Simulation summary

[PBEsol on HSE06 geometries] monoclinic hafnium dioxide (space group P2_1/c), selenium dopant on an oxygen site, charge +1, spin 1/2, on the O site with 3 Hf at a mean 2.08 Å, about C1 symmetry, nucleus: Hf with 6 O at 2.04 to 2.19 Å and 1 Se at 2.49 Å, 2.49 Å from the atom with the most spin (remark: this charge is never the stable one; the isotropic part lacks core polarization): isotropic ¹⁷⁷Hf hyperfine coupling a = -10.0 MHz, axial ¹⁷⁷Hf hyperfine coupling b (A∥ = a + 2b) = -0.42 MHz